crystal & case & theory & remark & stable defect charge from VBM to CBM of amorphous InGaZnO4 [e] \\
\hline
interstitial H near the interface of amorphous SiO2 on amorphous InGaZnO4 & 6.0 Å into the amorphous InGaZnO4 from interface 2, bonded to 1 O at charge +1, bonded to 1 In + 1 Zn at charge -1 & TASK & one site in one model; shallow levels aren't counted & 1 \\
interstitial hydrogen near the interface between amorphous Al2O3 and the underlying amorphous InGaZnO4 & 0.5 Å into the amorphous InGaZnO4 from interface 1, bonded to 1 O at charge +1, bonded to 1 Ga + 1 Zn at charge -1 & HISS & one site in one model; shallow levels aren't counted & 1 \\
V_O near the a-HfO2/a-InGaZnO4 interface & 4.1 Å into the amorphous InGaZnO4 from interface 2, at a site bonded to 1 Ga + 3 In & DFT-r2SCAN & one site in one model; shallow levels aren't counted; the defect moves or rebonds away from this site; a nearby site is lower; a lower state of another sort isn't counted; a lower structure may be missing & 2 \\